{"formula": "K3Cu3Nb2S8", "sg": "C2/c, monoclinic", "xc": "r2SCAN+rVV10", "hole eff. mass (b direction) [m_0]": 1.0, "hole mass 7° off the bc-plane normal [m_0]": 21, "hole band mass in a direction inclined at 7° to [001] [m_0]": 41}
{"formula": "Cs3TlO3", "sg": "C2/m, monoclinic", "xc": "r2SCAN+rVV10", "hole mass 3° off the a-axis [m_0]": 3.8, "mh at 3° to the (001) plane normal [m_0]": 6.4, "hole eff. mass (b direction) [m_0]": 8.2}
{"formula": "Zn2MnNbO6", "sg": "P1, triclinic", "xc": "r2SCAN+U", "effective mass of holes at 11° to the ac-plane normal [m_0]": 0.94, "hole effective mass along a direction 16° from [11−1] [m_0]": 3.7, "hole effective mass along a direction 16° from [101] [m_0]": 5.5}
{"formula": "RbTmTe4", "sg": "P4/nbm, tetragonal", "xc": "r2SCAN+rVV10", "hole effective mass in the ab plane [m_0]": 0.25, "hole effective mass along c [m_0]": 44}